First-principles data

As-doped CdTe (F-43m, 4.5×10²⁰ cm⁻³, 3.12% of Te sites substituted) (neutral dopants in a periodic supercell, lattice constants fixed at the undoped r2SCAN+rVV10 values, without SOC) was studied in DFT-r2SCAN (remark: not checked against measurements), where its Fermi level below the valence band edge equals 0.114 eV and its Fermi level below the conduction band edge equals 1.265 eV.